Compound; Symmetry; Theory; Remark; Energy of mixing from RbLiSnCl6 and RbLiSnBr6 in the P312 structure [meV/atom]
triclinic RbLiSnBrCl5; #1; r²SCAN50; doubtful: it includes the strain energy of another functional's geometry; -0.268
triclinic RbLiSnBr5Cl; #1; WC; doubtful: it includes the strain energy of another functional's geometry; 0.005